| Crystal | Space group | Case | Theory | Remark | Volume per atom [A^3/atom] |
|---|---|---|---|---|---|
| Sn$_3$Cu$_6$AgNi$_2$ | Imm2 | at p = 5 GPa | SevenNet-0 (machine-learned potential) | - | 14 |
| CoIrRu$_4$Si$_2$ | P-4m2 | - | DFT (LDA) | doubtful | 13 |
| TiTa2Cu | P4mm | - | DFT (r2SCAN) | - | 16 |
| CoFeMn$_2$ | Amm2 | (001) in-plane biaxial strain of +0.5% | DFT (r2SCAN) | - | 10 |